First-principles data

When the 121Sb Mössbauer spectrum of Li2CaCdSb2 (Pmc21) is calculated with r2SCAN, the average Mössbauer isomer shift (IS) referenced to InSb is 1.09 mm/s.

When CaB2S4 (Pbcn, no. 60) is calculated with r2SCAN, the mean atomic volume is 20.5 Å³/atom.

When Ta3SeBr7 (P3m1, no. 156) is calculated with HSE06, the calculated E_gap is 1.52 eV.

When Pb2(OH)2BrCl (Cm, no. 8) is calculated with r2SCAN, the shortest O–H bond length is 0.97 Å, the shortest Pb–O bond length is 2.38 Å, the shortest H–Cl bond length is 2.74 Å and the shortest H–Br bond length is 2.78 Å.